Compound & Space group & Case & Theory & Remark & Result \\
\hline
Si–Si bond cleavage by water in the presence of aqueous ethylenediamine in the Si model cluster Si(SiH$_{3}$)F$_{2}$-SiH$_{3}$ & - & 3 further explicit waters, etchant at 1 mol/L, associative path & r2SCAN-D4/SMD//B3LYP-D4 & this method missed its lab check; the change with temperature is unreliable & decadic logarithm of the Eyring–Polanyi rate per bond in s⁻¹ at 80 °C with etchant at 1 mol dm⁻³ 7.6 \\
H-precovered 4H-SiC(000$\bar{1}$) surface with bilayer steps, bare only where the reaction needs open sites & - & reaction CH3* + H* → CH2* + H2(g) (elimination from an adsorbed fragment; the group's H leaves with the other site's H, and its C atom bonds to that site) at an atom of a step's edge and the lower terrace's nearest (Si-CH3 and C-H), 2.62 nm² cell & ωB97M-V//r2SCAN+rVV10 with a CCSD(T) cluster correction & not checked against measurements & reaction energy including product desorption 2.64 eV; reaction energy ΔE before by-product desorption, products adsorbed 2.58 eV; desorption energy of the volatile product 0.06 eV \\
AlN & P63mc & ordered alloy with B on 1 of 6 Al sites, wurtzite structure, neutral Al5BN6 cell of symmetry P31m, in shear on (10-10) along [-12-10], other stresses relaxed & DFT-r2SCAN & - & true shear stress τ at γ = 19.2% 20.5 GPa; true shear stress τ at γ = 20.1% 20.5 GPa \\
the reaction Ir(MeCp)(cod)* → Ir(cyclo[C(CH2)CHCHCHCH])(cod)* + H* on Ir(111) & - & cod: 1,5-cyclooctadiene & harmonic transition-state theory on r2SCAN+rVV10//rev-vdW-DF2 & the same calculation in rev-vdW-DF2 missed its lab check on barriers & log₁₀ of the forward rate constant k$_{f}$ (s⁻¹) at 200 °C 7.2; log₁₀ of the forward rate constant k$_{f}$ (s⁻¹) at 300 °C 8.2; log₁₀ of the forward rate constant k$_{f}$ (s⁻¹) at 400 °C 8.9; lg(k$_{rev}$/s⁻¹) at 300 °C, site-normalised, unit coverages -18.7; common logarithm of the reaction probability per molecule striking the surface from the gas at 300 °C 0.0 \\
polar orthorhombic (Pca21) HfO2 with Al on 6.25% of the cation sites and compensating vacancies on 1.56% of the O sites & - & (001) film at 0% biaxial strain, one quasi-random Hf30Al2O63 cell, uniform polarization reversal with oxygen crossing the cation planes, through Pbcm & r2SCAN+rVV10 & - & average volume per cation in the transition-state structure 32.17 Å3; theoretical band gap E$_{g}$ (at the transition state) 4.00 eV \\
amorphous HfO$_{2}$ bearing 6.7 OH groups per square nanometer & - & surface O atom (bonded to 2 Hf, and to O of the adsorbate; 2.2 Å below the adsorbate-free surface's top heavy atom) beside adsorbed atomic O, coverage 0.84 per nm² & r2SCAN ΔSCF on r2SCAN+rVV10 geometries & its lab check passed, but had no case like this; one small patch, and a learned potential made the glass; a bond of the surface opens; less sure, as electrons probably drifted into a level that the hole pulls down & O 1s XPS peak position on a binding-energy scale zeroed at the adsorbate-free surface's vacuum level and calibrated with one measured line 536.33 eV; O 1s CLS relative to the substrate component 1.98 eV; ΔBE_final(O 1s) vs. substrate peak 0.23 eV \\
substrate-free 1L 2H-WSe$_{2}$ with one Cr adatom & - & - & rev-vdW-DF2 & not checked against measurements & binding energy of the free neutral atom to the sheet (positive if bound) 0.90 eV \\
gas-phase EI fragmentation WO$_{2}$S + e⁻ → [WO$_{2}$]⁺ + S + 2e⁻ & - & - & B2GP-PLYP-D3(BJ)//ωB97X-D3(BJ) & not checked against measurements & thermochemical threshold E$_{th}$(0 K) 13.24 eV \\
ZrIrSn & P$\bar{6}$2m & r2SCAN structure & LAK + Boltzmann transport with a constant mean free path & the same calculation in r2SCAN missed its lab check; so anisotropic that a polycrystal's value can lie far from the mean; numerically unsure, as it hardly conducts in one direction & ordinary low-field Hall coefficient R$_{H}$ for B ∥ a at 295 K (negative for electrons) 16.2 ×10⁻¹⁰ m³/C; R$_{H}$ (ordinary, B → 0, B ∥ c, T = 295 K, negative if electron-like) 159 ×10⁻¹⁰ m³/C; orientationally averaged weak-field ordinary Hall coefficient at 295 K 64.0 ×10⁻¹⁰ m³/C \\
tetragonal germania & - & N$_\text{O}$ center, neutral, 1 unpaired electron, 1e20 defects/cm³, averaged over directions & r2SCAN + T-matrix and Boltzmann transport & this method missed its lab check; leaves out scattering by the defect's spin or reorientation & κ$_{L}$ at 200 K 91.8 W/mK; κ$_{L}$ at 400 K 36.3 W/mK; κ$_{L}$ at 600 K 22.7 W/mK \\
surface reaction CH$_{3}$CH(CH$_{3}$)NCH$_{2}$_ads → CH$_{3}$CH(CH$_{3}$)NCH_ads + H_ads on NiSi(111), Ni/Si termination & - & - & rev-vdW-DF2 & this method missed its lab check & energy barrier for the surface reaction from the adsorbed initial state 0.80 eV; energy of the activated complex relative to the reactant in the gas phase -1.70 eV \\
amorphous In-Ga-Zn oxide (In:Ga:Zn = 2:1:1) & - & Zn atom (bonded to 5 O; 3.49 Å from the defect) at interstitial H (charge -1; as H on metal; nearest metals Zn at 1.7 Å, In at 1.9 Å, In at 2.6 Å, Zn at 2.7 Å and In at 3.0 Å) & DFT-r2SCAN & such values missed their lab check; a learned potential made the glass; usually not the lowest form at this charge & ⁶⁷Zn quadrupolar coupling constant C_Q -19.8 MHz; asymmetry parameter of the nuclear quadrupole interaction 0.80 \\